Simulation summary

Cd2Hg6SeSTe6 [R3m] was studied in PET-MAD-S 1.6 (machine-learned potential), where its bulk modulus equals 41 GPa. Within GGA-PBEsol, InAlSe3 [R3c] is found to have a bulk modulus of 71 GPa. SrCaMg4 [P6_3mc] was studied in PET-MAD-S 1.6 (machine-learned potential), where its bulk modulus equals 26 GPa. Within MACE-MPA-0 (machine-learned potential), SrHfZnCd3Sb4 [Pm] is found to have a bulk modulus of 46 GPa. Within GGA-PBE, zinc blende SiGe is found to have a bulk modulus of 74 GPa. In5AlSb6 [Cm] was studied in GGA-PBE, where its bulk modulus equals 38 GPa. Cd2MgZnS3Te [Pm] was studied in PET-MAD-S 1.6 (machine-learned potential), where its bulk modulus equals 55 GPa. Within MACE-MPA-0+D3(BJ) (machine-learned potential), H2ZnO2 [P-3m1] is found to have a bulk modulus of 76 GPa. Within GGA-PBE, AgIO3 (silver iodate) [P6_3] is found to have a bulk modulus of 20 GPa. Within GGA-PBEsol, CsNbO3 [Pm-3m] is found to have a bulk modulus of 181 GPa. Within GGA-PBEsol, In5As4Sb [I-4m2] is found to have a bulk modulus of 52 GPa. Within GGA-PBEsol, Sc3In2N5 [Immm] is found to have a bulk modulus of 199 GPa. Within GGA-PBEsol, Sc3TiN4 [Pm-3m] is found to have a bulk modulus of 234 GPa. Within PET-MAD-S 1.6 (machine-learned potential), Pd2GeSi [Pmc2_1] is found to have a bulk modulus of 133 GPa. Sn4TeS3 [Pm-3m] was studied in PET-OMat-S (machine-learned potential), where its bulk modulus equals 53 GPa. BaSrZrTiO6 [Pmmm] was studied in rigid-ion Morse (force field), where its bulk modulus equals 172 GPa. Within PET-OMat-S (machine-learned potential), In10AlGaN12 [I-42m] is found to have a bulk modulus of 127 GPa. Within PET-MAD-S 1.6 (machine-learned potential), SnSi3C4 [P-43m] is found to have a bulk modulus of 191 GPa. Cd3HgTe4 [P-43m] was studied in GGA-PBEsol, where its bulk modulus equals 42 GPa. Within PET-OMat-S (machine-learned potential), YSc5N6 [C2/m] is found to have a bulk modulus of 184 GPa. Cs3Mg3Br5Cl4 [P-1] was studied in SevenNet-0 (machine-learned potential), where its bulk modulus equals 18 GPa. Na3LiH4 [Pm-3m] was studied in r²SCAN, where its bulk modulus equals 27 GPa. BiSbSeTe2 [C2/m] was studied in MACE-MPA-0+D3(BJ) (machine-learned potential), where its bulk modulus equals 34 GPa. K4NaAgCl6 [Cmmm] was studied in PET-OMat-S (machine-learned potential), where its bulk modulus equals 18 GPa.